Simulation summary

| formula | symmetry | theory | remark | result |
|---|---|---|---|---|
| BaP3 | P21/c | r²SCAN | - | median optical transition energy E_med 4.299 eV |
| CaCu2Al | P63/mmc | SCAN | doubtful: it includes the strain energy of another functional's geometry | formation energy per atom -0.33 eV/atom |
| CdHg2ZnS4 | P3m1 | optPBE-vdW | - | lowest Γ-point phonon frequency excluding acoustic modes (imaginary reported as negative) 18.85 cm⁻¹ |
| InB4P4Sb | Imm2 | optB88-vdW | - | density of states N(E) averaged over approximately E_F ± 0.2 eV 0.074 states/eV per atom |